Simulation summary

| crystal | space group | method | bulk modulus [GPa] |
|---|---|---|---|
| CsHg2Br5 | P21/m | r2SCAN+rVV10 | 16 |
| AgTi4S8 | #12 | r2SCAN | 46 |
| YAg2Zn3 | #191 | r2SCAN | 95 |
| Sr2Pd4CuGa3 | #115 | r2SCAN | 89 |